Simulation summary

(100) AlCo₈ surface in I4/mmm, 11.1 Å thin film by r2SCAN => density of states within about 0.2 eV of the Fermi level 0.744 states/eV per atom, spin polarisation near the Fermi level -65.18 %, largest spin moment on one atom 2.070 μB
VSrO₃ in P2₁/m, Sb replacing vanadium (Sb(V)), 1-in-6 replacement by r2SCAN+D3(BJ) (remark: doubtful: it includes the strain energy of another functional's geometry) => substitution energy 4.55 eV
(10-10) Nb₂ZrCN₂ surface in P-3m1, 8.2 Å thin film by r2SCAN+SOC (remark: doubtful: it includes the strain energy of another functional's geometry) => surface energy 2.37 J/m²
KCr5Se8 in C2/m by TASK => largest spin moment on one atom 3.483 μB